| formula | functional | remark | hopping diffusion barrier E_hop along the next-easiest direction after the easiest [eV] |
|---|---|---|---|
| a single Mo adatom on bare GaN(10-10) | PBEsol | the same calculation in r2SCAN+rVV10 missed its lab check on barriers; the adatom is metastable, as it's lower once it enters or rearranges the surface; assumes that the spin changes freely along the path | 2.376 |
| lone Co adatom on pristine Si(100) (asymmetric dimers, p(2×2) periodicity) | PBEsol | the same calculation in r2SCAN+rVV10 missed its lab check on barriers; the adatom is metastable, as it's lower once it enters or rearranges the surface; it may sink or react before it hops; it lies within the top layers, so is no ordinary adatom; probably depends on the cell's size; assumes that the spin changes freely along the path | 1.680 |
| single Cu adatom on bare wurtzite ZnO(10-10) | r²SCAN+rVV10 | this method missed its lab check on barriers | 1.007 |
| a single Cl adatom on bare AlN(10-10) | rev-vdW-DF2 | the same calculation in r2SCAN+rVV10 missed its lab check on barriers | 1.502 |